First-principles data

crystal & symmetry & case & theory & work function [eV] \\
\hline
La$_3$Mg & #221 & (1 1 1) facet, 5.8 Å thick film & optB88-vdW & 2.52 \\